Computed values

Compound & System & Theory & Calculated max. energy gap near E$_F$ [eV] & Calculated HOMO-LUMO gap [eV] \\
\hline
vacancy-ordered double perovskite TiRb$_2$Br$_6$ & neutral Rb vacancy, supercell size: 36 atoms & vdW-DF-cx & 1.471 & 0.000 \\